Simulation summary

According to r²SCAN with hybrid band edges, amorphous Zr0.9Sr0.1O1.9 on 4H-SiC (remark: a learned potential made the glass; this method failed a lab check: barrier for electrons) has a conduction band offset (Zr₀.₉Sr₀.₁O₁.₉ relative to 4H-SiC) of 0.298 eV.
At the r²SCAN with HSE06 band edges level, a zirconium/aluminum phosphide (001) Schottky junction (remark: this method failed a lab check: a barrier's change between two contacts on one III–V crystal; this method failed a lab check: a barrier's change between two nitrides or other such compounds on Si or Ge) shows an n-type Schottky barrier of 0.40 eV and a p-type Schottky barrier of 1.85 eV.
At the r²SCAN+rVV10 with HSE06 band edges level, I41/amd MoB(001) on R-3m SrNiF6(11-20) (remark: this method failed a lab check: a barrier's change between two metals on one substrate) shows an n-type Schottky barrier of 0.53 eV and a p-type Schottky barrier of 3.30 eV.
According to r²SCAN+rVV10 with HSE06 band edges, hexagonal titanium diboride (101̄2)/cubic aluminum antimonide (110) (remark: this method failed a lab check: a barrier's change between two metals on one substrate) has an n-type Schottky barrier of 1.00 eV and a p-type Schottky barrier of 0.55 eV.
At the r²SCAN with hybrid band edges level, the silicon/a-La₀.₉Al₀.₁O₀.₉₁N₀.₃₉ interface (remark: a learned potential made the glass; this method failed its lab check) shows a conduction band offset (La₀.₉Al₀.₁O₀.₉₁N₀.₃₉ relative to Si) of 0.643 eV and a valence band offset (barrier for holes) of 1.344 eV.
At the r²SCAN+rVV10 with HSE06 band edges level, Pm-3m VIr3(111) on Pnma SnSe(100) (remark: this method failed a lab check: a barrier's change between two metals on one substrate) shows an n-type Schottky barrier of 0.18 eV and a p-type Schottky barrier of 0.80 eV.
At the r²SCAN+rVV10 with HSE06 band edges level, copper(001) on magnesium fluoride (110) (rutile type) shows an n-type Schottky barrier of 2.79 eV.
According to r²SCAN with HSE06 band edges, a ScIr/cadmium sulfide (0001) Schottky junction (remark: this method failed its lab check) has an n-type Schottky barrier of -0.29 eV and a p-type Schottky barrier of 2.45 eV.